First-principles data

When Zn₄S₃Se in P3m1 is calculated with DFT-PBEsol, the lattice constant a is 3.835 Å, the lattice constant c is 12.57 Å, the density is 4.530 g/cm³ and the mean distance to the nearest neighbour is 2.332 Å.
When Ba₂ZrSnO₆ (barium zirconium tin oxide) in P4/mmm is calculated with DFT-PBEsol, the volume is 14.3 Å³/atom.
We ran DFT-PBE on CsMnCl₃ (cesium manganese chloride) in R3̄m (+1.5% strain applied along the [11̄00] axis) (remark: not the ground state) and found that its largest spin moment on one atom is 4.825 μB.
We ran DFT-PBEsol on ZnGa₆SiN₈ in Pm (pressure: 9 GPa) and found that its longest distance from N to its first shell of neighbours is 2.057 Å and its change in volume is -4.194 %.
When ZrSn₄S₁₀ (zirconium tin sulfide) in P3̄m1 is calculated with GLLB-SC, the calculated smallest direct gap is 2.429 eV.
When rutile WO₂ ((001)-plane biaxial strain: +0.8%) is calculated with DFT-PBEsol, the lattice constant a is 5.004 Å, the lattice constant c is 2.666 Å, the density is 10.73 g/cm³, the mean distance to the nearest neighbour is 1.982 Å, the shortest distance from O to its first shell of neighbours is 1.982 Å and the longest distance from O to its first shell of neighbours is 2.050 Å. When unstrained WO2 (P21/c) is measured, the density is 11.05 g/cm³.
When L12 FePt₃ in Pm3̄m is calculated with DFT-PBEsol (remark: not the ground state), the density is 18.55 g/cm³, the mean distance to the nearest neighbour is 2.728 Å, the lattice constant a is 3.857 Å and the mean distance from the Fe site to its 12 nearest neighbours is 2.728 Å. Measurements on FePt3 (Pm-3m) find a density of 18.41 g/cm³ (isoferroplatinum, calculated from X-ray cell) and a = 3.866 Å (isoferroplatinum).
When NbMoS₄ (niobium molybdenum sulfide) in P6̄m2 (-1.5% strain applied along the [112̄0] axis) is calculated with PBE+D3(BJ), the lattice constant a is 3.223 Å, the lattice constant c is 11.96 Å, the density is 4.944 g/cm³, the mean distance to the nearest neighbour is 2.424 Å, the shortest distance from Nb to its first shell of neighbours is 2.442 Å and the longest distance from Nb to its first shell of neighbours is 2.451 Å.
When PtAu2 in I4/mmm is calculated with TPSS, the calculated band gap is 0.00 eV.
We ran RPBE on In2CTe in R-3m (at 1 GPa) and found that its density of states within about 0.2 eV of the Fermi level is 0.324 states/eV per atom and its mean Fermi velocity is 8.137 10⁵ m/s.
We ran optB88-vdW on W3MoSe6Te2 in Pmm2 and found that its mean electron mass is 0.67 m_e.
We ran DFT-PBE on Zn₂As₂O₇ in C2/m ((010)-plane biaxial strain: -2.4%) and found that its lattice constant a is 6.614 Å, its lattice constant b is 8.864 Å, its lattice constant c is 4.758 Å, its density is 4.835 g/cm³, its mean distance to the nearest neighbour is 1.773 Å and its shortest distance from As to its first shell of neighbours is 1.707 Å.
When LaY₂ScO₆ (lanthanum yttrium scandium oxide) in P3m1 is calculated with MACE-MPA-0 (machine-learned potential), the volume is 13.9 Å³/atom.
When Al4N3P in Amm2 is calculated with vdW-DF2, the volume is 13.6 Å³/atom.
We ran DFT-PBEsol on a sheet of HfVSe4 and found that its work function is 5.35 eV.
When InTe (indium telluride) in Fm3̄m (-3% strain applied along the [001] axis) is calculated with PBE+D3(BJ), the density of states within about 0.2 eV of the Fermi level is 0.466 states/eV per atom, the mean Fermi velocity is 9.555 10⁵ m/s and the uniaxial stress, positive in tension is -3.092 GPa.
We ran DFT-PBEsol on intermetallic CoAlNi in P3m1 and found that its density of states within about 0.4 eV of the Fermi level is 1.025 states/eV per atom and its largest spin moment on one atom is 0.978 μB.
We ran DFT-PBEsol on Ca₃O₂Se in I4/mmm and found that its lowest optical phonon at the zone centre (negative if imaginary) is -119.5 cm⁻¹.
When AgSbSe₂ in P3m1 is calculated with DFT-PBE, the energy of formation is -0.11 eV/atom. In experiments on AgSbSe2 (Fm-3m), the formation enthalpy is -91 kJ/mol (298 K, EMF).
We ran DFT-r2SCAN on Sc₃AlN₄ (scandium aluminum nitride) in Cmmm (remark: doubtful: it includes the strain energy of another functional's geometry) and found that its energy relative to the I4/mmm order is -20.13 meV/atom.
We ran EAM (force field) on Fe2CoNi in Pmm2 (+2.4% shear strain between [001] and [010]) and found that its energy relative to the unstrained cell is 0.162 meV/atom and its shear stress is 0.224 GPa.
When Zn₅Se₂Te₃ in R3m is calculated with PET-OMAD-S (machine-learned potential), the volume is 25.7 Å³/atom.
We ran DFT (LDA) on spinel Mg₂SiO₄ (-2.4% strain applied along the [110] axis) and found that its calculated smallest direct gap is 4.994 eV. Experimentally, unstrained Mg2SiO4 (forsterite, Pnma) has a band gap of 7.8 eV.
When BaCaHf2O6 in Amm2 is calculated with MACE-MPA-0 (machine-learned potential) (remark: without LO-TO splitting), the top optical phonon is 785 cm-1.
We ran DFT-PBE on HfZr₂TiN₄ (hafnium zirconium titanium nitride) in P2/m and found that its density is 8.442 g/cm³ and its mean distance to the nearest neighbour is 2.229 Å.
When TaNbN₂ (tantalum niobium nitride) in P3̄m1 is calculated with SevenNet-0 (machine-learned potential), the elastic constant C44 is 108.2 GPa.
When ThCN in C2/m is calculated with r²SCAN+SOC, the calculated smallest direct gap is 2.171 eV.
We ran DFT-PBE on intermetallic TiCoCuAl in P4mm and found that its lowest optical phonon at the zone centre (negative if imaginary) is 141.3 cm⁻¹.
We ran GFN1-xTB (tight binding) on SnSi5C6 in P3m1 and found that its mean electron mass is 0.74 m_e.
When Si₃C in R3m is calculated with DFT-PBEsol (remark: doubtful: the k-mesh, or the interpolation on it, may be too coarse; without LO-TO splitting), the top optical phonon is 706 cm-1.
When epsilon-Hf₃N₂ ((0001)-plane biaxial strain: -1%) is calculated with DFT-PBEsol, the volume is 13.4 Å³/atom.
When intermetallic Ga₂AuBi₃ in P6/mmm is calculated with DFT-PBEsol, the energy of formation is 0.07 eV/atom.